DFT results

formula  space group  method  incompressibility [GPa]
Sr4Pt2Ga3  C2/m  r²SCAN  41